| Crystal | Symmetry | System | Method | Remark | Result |
|---|---|---|---|---|---|
| MnP-type NiSi | Pnma | (100) surface, 10.3 Å film | GGA-PBEsol | - | density of states N(E) averaged over approximately E_F ± 0.2 eV 0.416 states/eV per atom |
| chalcopyrite silver aluminum disulfide | - | (110) facet, film thickness 8.0 Å | GGA-PBEsol | - | E_vac − E_VBM 6.05 eV |
| MnFeNi | Pmmm | (110) facet, film thickness 8.0 Å | r²SCAN | doubtful | work function φ 4.85 eV |
| CdHgI4 | P-4m2 | - | PBE+D3 | - | formation energy -0.71 eV atom⁻¹ |
| Al2In2GaAs2Sb3 | Pm | - | PET-MAD-S 1.6 (machine-learned potential) | - | formation energy -0.31 eV atom⁻¹ |
| Al2Cu | P2/m | - | LAK | - | density of states N(E) averaged over approximately E_F ± 0.4 eV 0.295 states/eV per atom |
| L12 Pd3Fe | Pm-3m | (111) facet, film thickness 4.4 Å | GGA-PBE | - | largest on-site spin moment 3.407 μB |
| NaY2ScS4 | C2/m | (010) surface, 3.9 Å film | r²SCAN | - | density of states N(E) averaged over approximately E_F ± 0.2 eV 0.531 states/eV per atom |